Within PBEsol, Hf0.5Zr0.5O2:Dy (Pca2₁, 6.25% cation-site substitution, 1.56% of O sites vacant for charge balance) (fully relaxed Hf15Zr15Dy2O63 supercell, one special quasi-random structure) (remark: not checked against measurements) is found to have a polycrystalline bulk modulus in the Hill approximation of 207 GPa and a shear modulus (Voigt–Reuss–Hill average) of 99 GPa. A free-standing 0.98 nm diameter [110] nanowire of Pt (Fm-3m) (14 atoms per repeat) was studied in r²SCAN on rescaled PBEsol geometries, where its Fermi-level DOS per atom equals 1.13 states/(eV atom). CHCHCHCHC(ads) → CHCHC(ads) + C2H2(ads) on Mo(321) was studied in harmonic transition-state theory on r²SCAN+rVV10//rev-vdW-DF2 (remark: the same calculation in rev-vdW-DF2 missed its lab check on barriers), where its log10 of the forward rate coefficient in s⁻¹ at 200 °C equals 5.0, its log10 of the forward rate coefficient in s⁻¹ at 300 °C equals 6.4, its log10 of the forward rate coefficient in s⁻¹ at 400 °C equals 7.4 and its log₁₀(k_−1/s⁻¹), reverse step, per site with θ = 1 for each reacting adsorbate, T = 300 °C equals 0.2. Within B2GP-PLYP-D3(BJ)//ωB97X-D3(BJ), the gas-phase dissociative electron attachment e⁻ + BFBr2 → BBr2⁻ + F (remark: not checked against measurements) is found to have a 0 K thermochemical threshold energy of 5.46 eV. Within r²SCAN with HSE06 band edges, interstitial Si in ScAl7N8 (Cm) (an ordered alloy, with the pure elements as reservoirs) (remark: a lower state may be missing; the guest may have taken a host atom's site; an unsure finite-size correction; not checked against measurements) is found to have a formation energy (E_F = E_g/2) of 5.59 eV and an equilibrium charge state for a mid-gap Fermi level of 3 e. Within optB88-vdW//rev-vdW-DF2, the loss of one F atom from adsorbed SiF3CH3 to the W(110) surface, leaving SiF2CH3* and F* (remark: not checked against measurements) is found to have a reaction energy relative to isolated adsorbed species, without coadsorbate interactions of -0.55 eV. CH2CHCCH adsorbate on PtSi(011) with Si termination, indexed with axes b < a < c was studied in rev-vdW-DF2, where its zero-point energy change on adsorption (ΔZPE) equals 0.08 eV, its q_ads (Bader) equals -1.20 e, its ΔΦ upon adsorption (1 adsorbate per 1.58 nm²) equals -0.29 eV and its wavenumber of the stiffest harmonic adsorbate mode equals 3048 cm^-1. the transition-state structure for Cl diffusing into NiSi2(111) (Si termination) (2.0 × 10¹⁴ Cl atoms/cm², between the preferred subsurface site in the top 2.58 Å and the preferred site 2.58–5.16 Å deep) was studied in rev-vdW-DF2 (remark: a whole plane shifted sideways, so it may depend on the slab's size), where its vibrational wavenumber of Cl in the frozen host (lower of two modes normal to the path) equals 250 cm^-1 and its Cl vibrational frequency (higher of two transverse modes, frozen lattice) equals 351 cm^-1. Within r²SCAN with a full core hole, an O atom (neighbours Zn at 1.94 Å (which has 4 O), Zn at 1.99 Å (4 O), Zn at 2.00 Å (4 O), Zn at 2.22 Å (5 O)) in amorphous In-Zn-O with In:Zn = 1:3 (defect-free, melt-quenched sample 2, broadened by 1 eV, energy scale aligned to the experimental peak of ZnO) (remark: such values missed their lab check; a learned potential made the glass) is found to have an O K-edge absorption onset at a cross section of 0.25 Mb of 531.91 eV, a spectral centroid E_c of the oxygen K-edge absorption in the range 528 to 548 eV of 538.32 eV, a X-ray absorption peak energy E_p (O K edge, 1st of 3 peaks) of 534.1 eV, an energy of the 2nd of 3 peaks in the O K-edge XANES of 541.7 eV and an O K-edge XAS peak energy E_peak (3rd of 3) of 543.7 eV. Within r²SCAN+rVV10, the etch step (*O)3Si(OH) + SF4(g) → (*O)3SiF + SF3(OH)(g) (SF4 replacing OH) on amorphous SiO2 with an OH coverage of 4.1 nm⁻² (starting geometry around one Si atom: Si-O bonds of 1.59, 1.61, 1.64 and 1.65 Å, in a cell of 1.45 nm²) (remark: one patch of a glass that a learned potential made; one site of one small amorphous model; the surface is metastable, as it has a lower form) is found to have a transition-state Bader charge of the reacting Si atom of 3.34 e, a transition-state Bader charge of the reacting O atom of -1.32 e, a transition-state Bader charge of the reacting S atom of 2.68 e and a transition-state Bader charge of the reacting F atom of -0.80 e. Within r²SCAN ΔSCF, a niobium substitutional on silicon in 4H-CSi (P63mc) (4H polytype, charge +1, on the Si site with 4 C at 1.88 to 1.89 Å, atom: Si with 4 C at 1.87 to 1.90 Å, 3.1 Å from the defect) (remark: such values missed their lab check; the frozen core may make Si's shifts 10 to 20% too large) is found to have a Si 2p binding energy shift with respect to the corresponding site in the pristine bulk of 0.47 eV, a Si 2p BE shift referenced to the mean over Si sites in the pristine host of 0.48 eV, a Si 2p initial-state CLS vs. the equivalent site in defect-free bulk of 0.50 eV and a ΔE_B(Si 2p) due to final-state effects (vs. the same site in the pristine host) of -0.03 eV. ZnEt2 adsorbed on fluorinated bixbyite In2O3(111), with 10.1 F per nm² (0.56 intact molecules per nm²) was studied in r²SCAN+rVV10 (remark: the gap nearly closes, so it's sensitive to the cell and method; one of several forms of this termination; at best metastable, as a reacted form is lower in r2SCAN+rVV10), where its nonlocal vdW term of the adsorption energy equals -0.45 eV. Within scalar-relativistic r²SCAN, an isolated pair of neutral K and Mo atoms (lowest electronic state found) is found to have an E(next) − E(lowest) for the electron configurations found at R = 1.6 Å of 0.25 eV, an E(next) − E(lowest) for the electron configurations found at R = 1.8 Å of 0.02 eV, an E(next) − E(lowest) for the electron configurations found at R = 2 Å of 0.56 eV, an E(next) − E(lowest) for the electron configurations found at R = 2.2 Å of 0.68 eV, an E(next) − E(lowest) for the electron configurations found at R = 2.4 Å of 0.78 eV and an E(next) − E(lowest) for the electron configurations found at R = 2.6 Å of 0.66 eV. Within rev-vdW-DF2, SiH2OH(ads) → SiH2(ads) + OH(ads) on hexagonal MoSi2(10-11) (Si termination) (remark: this method missed its lab check; the surface itself rearranges) is found to have an activation energy from the adsorbed reactant of 0.18 eV. The 9 O atoms (those within 4 Å of the defect) at an O vacancy holding one H (charge -1; as H on metal; the missing O was bonded to 2 In and 1 Ga; nearest metals Ga at 1.9 Å, In at 2.0 Å, In at 3.1 Å, Zn at 3.1 Å and In at 3.8 Å) in a-InGaZnO4 at a low density of 4.75 g/cm³ was studied in r2SCAN (remark: not checked against measurements; a learned potential made the glass; it may ionize in a larger cell; metals trap two of the electrons, and in HSE06 such forms are almost never as stable as charge +1; without the cell's charged background, about 0.2 eV higher per unit of positive charge), where its initial-state contribution to the mean oxygen 1s binding-energy shift from the same atoms in the absence of the defect equals 0.00 eV. CHC(C)C(a) → CHCC(a) + C(a) on the ruthenium (10-15) surface was studied in harmonic transition-state theory on rev-vdW-DF2 (remark: this method missed its lab check on barriers), where its log10 of the forward rate coefficient in s⁻¹ at 200 °C equals 7.3, its log10 of the forward rate coefficient in s⁻¹ at 300 °C equals 8.3, its log10 of the forward rate coefficient in s⁻¹ at 400 °C equals 9.1 and its log₁₀(k_−1/s⁻¹), reverse step, per site with θ = 1 for each reacting adsorbate, T = 300 °C equals -2.6. Within RPBE on rescaled r²SCAN geometries, F trapped at a vacancy of Ir in IrAl (Pm-3m) (F next to 6 Al) (remark: not checked against measurements; the real crystal is probably full of vacancies, unlike this ideal one) is found to have a binding energy of interstitial fluorine to the vacancy excluding ZPE (positive for attraction) of 3.34 eV and a F–vacancy binding energy (relative to interstitial F, positive for attraction, with r2SCAN ZPE correction) of 3.38 eV. Within HSE06, Ge on Si's site next to a vacancy of N in β-Si3N4 (P63/m) (on the N site with 3 Si neighbours at a mean 1.73 Å, net spin 1 μB at charge 0 and 0 μB at charge -1, in a metastable form at charge -1) (remark: such values missed their lab check) is found to have a free-to-bound emission linewidth at 0 K (electron capture in charge state 0) of 0.55 eV and a luminescence band width at 0 K for capture of a hole by the defect with charge -1 of 0.55 eV. Within r²SCAN molecular dynamics, a knocked-on nitrogen atom in AlN (P63mc) (wurtzite phase, primary knock-on atom with 4 Al nearest neighbors, 192-atom simulation cell, T = 0 K, initial velocity along [0.19 0.81 -1 0.17], 14° from the vector to a nearest neighbor, aimed 0.4 Å wide of the Al atom 1.8 Å ahead) is found to have a maximum displacement of the primary knock-on atom after a recoil of 35.7 eV of 2.31 Å, a maximum displacement of the primary knock-on atom after a recoil of 42.8 eV of 2.64 Å, a maximum displacement of the primary knock-on atom after a recoil of 51.4 eV of 2.45 Å, a maximum displacement of the primary knock-on atom after a recoil of 56.3 eV of 2.67 Å and a maximum displacement of the primary knock-on atom after a recoil of 61.6 eV of 4.17 Å. Within B2GP-PLYP-D3(BJ)//ωB97X-D3(BJ), cleavage of the CoF2–NH2 bond in gas-phase CoF2(NH2) (remark: not checked against measurements) is found to have a bond strength (BDE, 0 K) of 1.40 eV. Within ωB97M-V/SMD//B3LYP-D4 with 12 explicit outer waters plus a DLPNO-CCSD(T) correction found without them, the aqueous equilibrium [TiO(OH)4]²⁻ + H3PO4 ⇌ [Ti(PO4)(OH)3(H2O)]²⁻ + H2O (ligand, in any protonation state: phosphate) (remark: not checked against measurements, and ωB97M-V/SMD's mean absolute error on binding constants is 1.8 log units) is found to have a log10 equilibrium constant (25 °C) of 8.7. Within r²SCAN+rVV10, a shorted capacitor of polar (Pca21) HfO2 (111) between V-ended VN(111) electrodes (6 cation planes thick, rock-salt VN strained to fit the film, abrupt single-domain model, polarization counted from cubic fluorite) (remark: the same calculation in HSE06 missed its lab check; the electrode is strained by up to 7.3%; an electrode reconstructed) is found to have a φ_Bn at the interface where P points from the electrode into the film of 1.36 eV, an electron barrier height for polarization directed toward the interface of 1.52 eV, a p-type Schottky barrier with polarisation pointing away from the interface of 3.60 eV and a Φ_p (P pointing toward the interface) of 3.44 eV. the aqueous cleavage of the Ge-N bond of Ge(OH)3-NH2 (a cluster model of the oxidised surface of a nitride of Ge) by OH⁻ (3 further explicit waters, etchant at 1 mol/L, associative path) was studied in B3LYP-D4/C-PCM (remark: this method missed its lab check), where its ΔG(lower → upper point) at T = 25 °C using the barrier-determining pair from ωB97M-V equals 36.4 kJ/mol. Within LAK + Landauer transport, the stack of bottom (110) BCC Mo, 4 monolayers of (0001) HCP Ru and top (110) BCC Mo (bottom/middle/top, surface cell ratio 14:15:14, ε_max = 1.8%, in-plane rotation of close-packed rows between adjacent crystals 11° (lower interface), 11° (upper interface)) (remark: the same calculation in r2SCAN missed its lab check on sharp joins of pure metals; an idealized interface) is found to have a RA of 1.41 fΩ m², a mean electron reflectance of 61.4 % and a Landauer conductance per unit area of 0.4355 ×10¹⁵ S/m². A molybdenum interstitial defect in bromellite (BeO) was studied in r2SCAN (remark: the guest may have taken a host atom's site), where its closest molybdenum–oxygen distance, charge state +5 equals 1.71 Å and its closest molybdenum–oxygen distance, charge state +4 equals 1.84 Å. the isolated neutral Sc–Nb diatomic system (lowest state found, impact parameter b = 0, vs. E_cm) was studied in scalar-relativistic ωB97M-V (remark: not checked against measurements), where its distance of closest approach at 1000 eV equals 0.572 Å and its distance of closest approach at 3000 eV equals 0.3924 Å. Within ωB97M-V//ωB97X-D3(BJ), e + Ni(CO)2(OH2) → H2O + Ni(CO)2+ + 2e (dissociative ionization, gas phase) (remark: not checked against measurements; unsure, as CCSD(T) disagrees; the double hybrid and the other functionals disagree) is found to have a 0 K thermochemical threshold energy of 7.71 eV. Within scalar-relativistic r²SCAN, the isolated neutral H–Ta diatomic system (lowest-lying state found, taken as positive with the positive pole at Ta) is found to have a net electric dipole at a pair distance of 0.3 Å of -0.11 D, a net electric dipole at a pair distance of 0.35 Å of -0.07 D, a net electric dipole at a pair distance of 0.4 Å of -0.03 D, a net electric dipole at a pair distance of 0.45 Å of 0.38 D, a net electric dipole at a pair distance of 0.5 Å of 0.37 D and a net electric dipole at a pair distance of 0.6 Å of 0.32 D. LiSn (P2/m) (r2SCAN structure, axes b < a < c) was studied in r²SCAN + Boltzmann transport with a constant mean free path (remark: this method missed its lab check; the bands' parts of the mean Hall coefficient nearly cancel, so unequal scattering could change even its sign; so anisotropic that a polycrystal's value can lie far from the mean), where its apparent Hall density at T = 295 K based on the magnitude of the average R_H equals 5.91 ×10²² cm⁻³ and its Hall-effect mobility at 295 K per nm of carrier mean free path equals 0.774 cm² V⁻¹ s⁻¹. Within harmonic transition-state theory on RPBE//rev-vdW-DF2, the reaction Al(CH3CH(CH2)CH3)(CH2CHCH2)* → Al(CH3CH(CH2)CH3)* + CH2CHCH2* on Al/Co-terminated CoAl(110) is found to have a log10 of the forward rate coefficient in s⁻¹ at 200 °C of 11.0, a log10 of the forward rate coefficient in s⁻¹ at 300 °C of 11.4, a log10 of the forward rate coefficient in s⁻¹ at 400 °C of 11.6 and a log₁₀(k_−1/s⁻¹), reverse step, per site with θ = 1 for each reacting adsorbate, T = 300 °C of 8.1. Within PBEsol, the Y_Si substitution in the Ru(0001)/amorphous SiO2/Ru(0001) sandwich containing 1.1 extra O per nm² (2.6 Å from the electrode's outer plane at interface 1, at a site bonded to 4 O, 10.5×10¹³ per cm²) (remark: one site in one model; another form of the defect shifts it differently; only its sign was checked against measurements) is found to have a Δφ_bn (positive if EWF rises) of 0.61 eV. Within PBE0-D3(BJ), the gas-phase reaction Bi(NEtMe)3 → Bi(NEtMe)2 + NEtMe (remark: not checked against measurements) is found to have a BDE_298 of 179.1 kJ/mol and a ΔS(298 K, 1 bar) for the reaction of 208 J/(mol K).